Calculations on a complex of aluminum on the silicon site and germanium on the silicon site in α-quartz SiO2 (charge state 0, total spin 1/2, approximate point group C1) with r²SCAN on HSE06 geometries (remark: HSE06, which gave the structure, may spread the hole too far) yield a total spin-up minus spin-down population of the Al atoms of -0.01 electrons, a total spin-up minus spin-down population of the Ge atoms of -0.01 electrons, a total spin-up minus spin-down population of the O atoms of 1.03 electrons and a total spin-up minus spin-down population of the Si atoms of -0.01 electrons.

With transition-state theory on rev-vdW-DF2//r²SCAN+rVV10 (no better than guessing on published processes), we obtain for the initial uptake of dicarbonyl(cyclopentadienyl)(ethyl)ruthenium with no inhibitor on pair of bare Ru(0001) and, as its reference, amorphous Ta2O5 with 4.7 OH/nm² (partial pressure of the precursor: 10 Pa) (remark: this method missed its lab check on sticking probabilities; first steps on ideal surfaces, not a film's selectivity; one patch of a glass that a learned potential made; the slab has a lower form; this approach missed its lab check on selectivity; uptake on Ru(0001) may be too high) a base-10 logarithm of the uptake rate on Ru(0001) relative to Ta2O5 at 150 °C of 6.6, a base-10 logarithm of the uptake rate on Ru(0001) relative to Ta2O5 at 250 °C of 6.5 and a base-10 logarithm of the uptake rate on Ru(0001) relative to Ta2O5 at 350 °C of 6.4.

With HISS, we obtain for the N_O defect in a-In-Ga-Zn-O with a cation ratio of In:Ga:Zn = 2:1:2 (O site with Zn–O = 2.01 Å and In–O = 2.08, 2.19, 2.24 Å before defect formation) (remark: a learned potential made the glass; not checked against measurements, and a related check on crystals missed; a single hole may be bound too weakly; one site in one model) a trap depth Ec − Et (+/0) of 0.58 eV, a trap depth Ec − Et (0/−) of 1.36 eV, a trap level Et − Ev (+/0) of 2.75 eV and a trap level Et − Ev (0/−) of 1.96 eV.

Calculations on cobalt on the silicon site in 4H-SiC (at the h site of Si, total magnetic moment 0 μ_B for q = +1 and 1 μ_B for q = 0) with DFT-r2SCAN (remark: such barriers missed their lab check, and real ones can be far lower) yield a Marcus barrier height for electron trapping at the defect with charge +1 of 1.84 eV, a classical hole capture barrier at charge 0 from the configuration coordinate diagram of 0.22 eV and a Marcus activation energy for hole capture by the defect in charge state 0 of 0.18 eV.

With HSE06 ΔSCF on r²SCAN geometries, we obtain for the nearest metal to an H on metal at an O vacancy holding one H (charge -1; with two electrons trapped on metals) in amorphous In-Ga-Zn oxide (In:Ga:Zn = 1:3:6) (remark: not checked against measurements; a learned potential made the glass; some sites may ionize in a larger cell; some sites include a lasting rearrangement of the glass; most sites are probably less stable than at charge +1) a 1σ scatter in ΔEB(Zn 2p) over 4 sites where the atom is Zn of 0.16 eV.

Calculations on an H atom (neighbours Zn at 1.80 Å (which has 3 O), In at 1.95 Å (5 O), Zn at 2.07 Å (3 O); nearest O at 2.66 and 2.77 Å; H at 2.17 Å) at an O vacancy holding two H (charge +1; as two H on metals; the missing O was bonded to 1 In and 3 Zn; nearest metals Zn at 1.8 Å, In at 2.0 Å, Zn at 2.1 Å, Zn at 3.0 Å and Zn at 3.1 Å) in amorphous InGaZnO4 of low density (4.75 g/cm³) with LAK on r²SCAN geometries (remark: a learned potential made the glass; the structure isn't a minimum in HSE06; this form is never the stable one in HSE06) yield a ¹H isotropic hyperfine coupling constant of 177 MHz, a smallest-magnitude principal value of the ¹H hyperfine tensor of 173 MHz, a ¹H A-tensor principal value (middle by absolute value) of 175 MHz and a largest-magnitude principal value of the ¹H hyperfine tensor of 182 MHz.

Calculations on an F atom (in F4HMoO; bonded to Mo; one of 2 alike) of the adsorbed product of the step O-MoF5* + H2O → O-MoF4(OH)* + HF (earlier: MoF6 binds at O-H and loses F as HF) on hydroxyl-covered monoclinic HfO2(-111) with OH densities of 2.3 nm⁻² (terminal) and 2.3 nm⁻² (bridging) (surface concentration Γ = 0.76 nm⁻²) with r²SCAN on r²SCAN+rVV10 geometries (remark: the product may have lower forms) yield an atoms-in-molecules (AIM) charge on F in the ground state of -0.60 e, a final-state partial charge on F from Bader analysis, including the charge of the core hole of 0.04 e and a Bader electron gain ΔN of the adsorbate in response to core ionization (overestimates the transferred charge) of 0.36.

Calculations on an ordered alloy with B substituting for 1 of 8 Ga atoms in gallium arsenide GaAs (F-43m) (charge-neutral Ga7BAs8 cell with F-43m symmetry, sheared on the (111) plane in the [11-2] direction, remaining stresses relaxed to zero) with DFT-r2SCAN yield a strain perpendicular to the slip plane at a shear strain of 1.4% of 0.0 %, a strain perpendicular to the slip plane at a shear strain of 3.5% of 0.0 %, a strain perpendicular to the slip plane at a shear strain of 7% of 0.1 %, a strain perpendicular to the slip plane at a shear strain of 10.5% of 0.2 %, a strain perpendicular to the slip plane at a shear strain of 14% of 0.2 % and a strain perpendicular to the slip plane at a shear strain of 17.5% of 0.3 %.

With DFT-r2SCAN, we obtain for Lu2Ni2In (Cmmm) (r2SCAN structure, axes c < a < b) a mean Fermi velocity vF of 6.11 ×10⁵ m/s.

Calculations on a surface Mo atom (bonded to 10 Mo, and to S of the adsorbate; 0.1 Å above the adsorbate-free surface's top heavy atom; one of 2 alike) beside intact adsorbed HexSH on clean Mo(110) surface (surface concentration Γ = 0.89 nm⁻²) with PBEsol ΔSCF on r²SCAN+rVV10 geometries (remark: its lab check passed, but had no case like this; at best metastable, as a reacted form is lower) yield a binding energy of the Mo 3d5/2 photoemission line (zero at the Fermi level, calibrated using one measured line) of 227.70 eV and a Mo 3d5/2 binding energy shift relative to the substrate peak of -0.19 eV.

With PBEsol on HSE06 geometries, we obtain for a complex of the iron interstitial and the hydrogen interstitial in diamond cubic Si (charge +1, spin 1, about Cs symmetry, nucleus: Si with 4 Si at 2.34 to 2.53 Å and 1 Fe at 2.35 Å, 2.35 Å from the atom with the most spin) (remark: rough, as it's sensitive to the k-mesh; the isotropic part lacks core polarization) a Fermi-contact hyperfine coupling a for silicon-29 of 8.74 MHz and an anisotropic ²⁹Si hyperfine constant b (A∥ = a + 2b) of -1.67 MHz.

Calculations on the gas-phase reaction Al(NEt2)3 + H2O → Al(NEt2)2(OH) + HNEt2 with transition-state theory on ωB97M-V//PBE0-D3(BJ) (remark: not checked against measurements; the saddle lies below the separated products; the reactants first form a complex; the barrier from the reactants' complex may be much higher) yield a log10 of the reaction frequency per molecule (s⁻¹) in 100 Pa of co-reactant at 300 °C of 6.5 and a log10 of the reaction frequency per molecule (s⁻¹) in 100 Pa of co-reactant at 400 °C of 5.8.

Calculations on the TiCl2 + Br channel of gas-phase TiCl2Br dissociation with B2GP-PLYP-D3(BJ)//ωB97X-D3(BJ) (remark: not checked against measurements) yield a bond strength (BDE, 0 K) of 3.83 eV.

With ωB97X-D3(BJ), we obtain for gaseous SeO2(OH)2⁻ (doublet, anion of: dihydroxodioxoselenium) a net atomic charge of selenium in the Hirshfeld scheme of 0.49 e, a stockholder (Hirshfeld) charge on each O atom attached solely to the central Se of -0.48 e, a Hirshfeld partial charge of each hydroxide ligand of -0.27 e, a net Hirshfeld spin population at the Se site of 0.32, a Hirshfeld ρs per terminal O at the central Se of 0.09 and a Hirshfeld spin per OH ligand of 0.25.

Calculations on wurtzite Al0.67Sc0.33N alloyed with Ca and Ti at 2.08% and 2.08% of the cation sites, respectively (single-domain, fully relaxed Al30Sc16TiCaN48 supercell, one special quasi-random structure) with DFT-PBEsol (remark: the same calculation in r2SCAN+rVV10 missed its lab check) yield a d33 of 34.9 pm/V, a d31 of -12.3 pm/V, a d15 of -2.6 pm/V and a film piezoelectric modulus d33,f under substrate clamping, along c of 16.19 pm/V.

With optB88-vdW//r²SCAN+rVV10, we obtain for the reaction toluidine → C7H8N* + H* (by C-H scission; toluidine = p-toluidine) on clean Ru(0001) surface (1.01 nm² surface unit cell) (remark: r2SCAN+rVV10 missed its lab check on barriers) an activation energy Ea referenced to the adsorbed state of 0.86 eV and a ΔETS (vs. separated reactants) of -2.00 eV.

With r²SCAN-D4//ωB97X-D3(BJ), we obtain for gaseous Hf(NCO) (name: (isocyanato)hafnium) (remark: not checked against measurements) a VIE of 6.79 eV, an adiabatic ionisation potential (AIP) of 6.59 eV, an EA_vert of 0.68 eV, an adiabatic electron affinity (AEA) of 0.69 eV and a vertical detachment energy (VDE) of the anion of 0.92 eV.

With r²SCAN-D4//ωB97X-D3(BJ), we obtain for the gas-phase dissociative ionization e⁻ + SiF(NMe2)2 → SiF(NMe2)⁺ + NMe2 + 2 e⁻ (remark: not checked against measurements) a thermodynamic threshold (T = 0 K) of 10.54 eV.

With r²SCAN+rVV10//rev-vdW-DF2, we obtain for the surface reaction Ir(C2H5)(CO)3* + H* ⟶ Ir(CO)3* + C2H6* on the Al/Ir-terminated IrAl(110) slab (remark: the same calculation in rev-vdW-DF2 missed its lab check) an E_act vs. separately adsorbed reactants of 1.12 eV.

With transition-state theory on optB88-vdW//r²SCAN+rVV10, we obtain for trimethylaluminium adsorbed on native copper oxide modeled as Cu2O(100) with 5.6 bridging OH nm⁻² (1.43 nm² supercell, gas pressure 10 Pa) (remark: not checked against measurements) a log10 θ_mol,eq (fractional, non-reactive) at 250 °C of -1.8.

Calculations on a shorted thin-film capacitor of wurtzite-structured Al0.67Sc0.33N(0001) with Ti-terminated TiN(111) as top and bottom electrodes (8 cation planes thick, ordered alloy with zigzag chains of the rarer cation, rock-salt TiN strained to fit the film, single domain, with 1/3 N added for each outermost cation at its top interface) with r²SCAN+rVV10 (remark: not checked against measurements; the electrode is strained by up to 5.6%; an interface reacted; carriers spilled into the film in r2SCAN+rVV10, so barriers and fields reflect a pinned band edge, not the interface) yield a ΔΦBn (mean of top and bottom interfaces, up minus down polarization) of 0.44 eV and a V_top for equally stable P↑ and P↓ states (first order) of 0.28 V.

Calculations on wurtzite GaN with 41.7% Er on the cation sublattice (σ = 0, Ga28Er20N48 SQS (one configuration), homogeneous P reversal, wurtzite → h-BN-like → inverted wurtzite) with r²SCAN+rVV10 (remark: this method missed its lab check; real films switch at far lower fields) yield a homogeneous-switching coercive field from the path's steepest slope, forward of 17.4 MV/cm and an Ec (intrinsic, max. path slope, backward) of 19.9 MV/cm.

With r²SCAN+rVV10, we obtain for the reaction TaCl5 → TaCl4* + Cl* at a full inhibitor layer of aniline (bound by aniline → C6H6N* + ½ H2; 5.4 per nm²), less one molecule per cell, on bare Cu(111) (1.48 nm² cell) (remark: not checked against measurements; from a constrained structure, not a true saddle; the top may be a constrained point on the way into the layer) a ΔETS (vs. separated reactants) of 1.30 eV, an activation energy Ea referenced to the adsorbed state of 1.77 eV and a shift of the transition-state energy by the inhibitor, inhibited less uninhibited surface, each at its best site of 2.71 eV.

With CCSD(T)//ωB97X-D3(BJ), we obtain for gaseous InMeBr (name: bromo(methyl)indium) (remark: not checked against measurements) a VIE of 7.79 eV, an adiabatic ionisation potential (AIP) of 6.85 eV, an EA_vert of 1.76 eV, an adiabatic electron affinity (AEA) of 2.23 eV and a vertical detachment energy (VDE) of the anion of 2.48 eV.